First-principles data

gaseous Ti(OtBu)4, name: tetrakis(tert-butoxo)titanium / binary-encounter-Bethe (BEB) theory on G0W0 levels//ωB97X-D3(BJ) (remark: not checked against measurements) / σ_ion (total, electron impact, 70 eV): 58.2 Å² / σ_ion (total, electron impact, 100 eV): 57.0 Å² / σ_ion (total, electron impact, 200 eV): 45.7 Å² / σ_ion (total, electron impact, 500 eV): 27.0 Å² / σ_ion (total, electron impact, 1000 eV): 16.4 Å²
gaseous GaMe3(OH2), name: aquatrimethylgallium / binary-encounter-Bethe (BEB) theory on G0W0 levels//ωB97X-D3(BJ) (remark: not checked against measurements) / σ_ion (total, electron impact, 70 eV): 15.9 Å² / σ_ion (total, electron impact, 100 eV): 15.6 Å² / σ_ion (total, electron impact, 200 eV): 12.6 Å² / σ_ion (total, electron impact, 500 eV): 7.63 Å² / σ_ion (total, electron impact, 1000 eV): 4.74 Å²
gaseous IrOBr4, name: tetrabromooxoiridium / binary-encounter-Bethe (BEB) theory on G0W0 levels//ωB97X-D3(BJ) (remark: not checked against measurements) / σ_ion (total, electron impact, 70 eV): 23.9 Å² / σ_ion (total, electron impact, 100 eV): 22.7 Å² / σ_ion (total, electron impact, 200 eV): 17.5 Å² / σ_ion (total, electron impact, 500 eV): 10.0 Å² / σ_ion (total, electron impact, 1000 eV): 6.03 Å²
gaseous InMe3(NH3), name: amminetrimethylindium / binary-encounter-Bethe (BEB) theory on G0W0 levels//ωB97X-D3(BJ) (remark: not checked against measurements) / σ_ion (total, electron impact, 70 eV): 18.6 Å² / σ_ion (total, electron impact, 100 eV): 18.0 Å² / σ_ion (total, electron impact, 200 eV): 14.3 Å² / σ_ion (total, electron impact, 500 eV): 8.51 Å² / σ_ion (total, electron impact, 1000 eV): 5.19 Å²
gaseous GeMe3(SiH3), name: trimethyl(silyl)germane / binary-encounter-Bethe (BEB) theory on G0W0 levels//ωB97X-D3(BJ) (remark: not checked against measurements) / σ_ion (total, electron impact, 70 eV): 18.3 Å² / σ_ion (total, electron impact, 100 eV): 17.2 Å² / σ_ion (total, electron impact, 200 eV): 13.0 Å² / σ_ion (total, electron impact, 500 eV): 7.34 Å² / σ_ion (total, electron impact, 1000 eV): 4.37 Å²
gaseous TeMe(CF3), name: methyl(trifluoromethyl)tellurium / binary-encounter-Bethe (BEB) theory on G0W0 levels//ωB97X-D3(BJ) (remark: not checked against measurements) / σ_ion (total, electron impact, 70 eV): 12.6 Å² / σ_ion (total, electron impact, 100 eV): 12.6 Å² / σ_ion (total, electron impact, 200 eV): 10.5 Å² / σ_ion (total, electron impact, 500 eV): 6.42 Å² / σ_ion (total, electron impact, 1000 eV): 3.97 Å²
gaseous GaMe3(NMe3), name: trimethyl(trimethylamine)gallium / binary-encounter-Bethe (BEB) theory on G0W0 levels//ωB97X-D3(BJ) (remark: not checked against measurements) / σ_ion (total, electron impact, 70 eV): 24.7 Å² / σ_ion (total, electron impact, 100 eV): 24.0 Å² / σ_ion (total, electron impact, 200 eV): 19.2 Å² / σ_ion (total, electron impact, 500 eV): 11.5 Å² / σ_ion (total, electron impact, 1000 eV): 7.06 Å²
gaseous pyrazine / binary-encounter-Bethe (BEB) theory on G0W0 levels//ωB97X-D3(BJ) (remark: not checked against measurements) / σ_ion (total, electron impact, 70 eV): 12.3 Å² / σ_ion (total, electron impact, 100 eV): 12.1 Å² / σ_ion (total, electron impact, 200 eV): 9.79 Å² / σ_ion (total, electron impact, 500 eV): 5.83 Å² / σ_ion (total, electron impact, 1000 eV): 3.55 Å²